First-principles data

orthorhombic CaMgS2 (Cmcm, No. 63)
functional: r²SCAN
volume per atom: 22.3 A^3/atom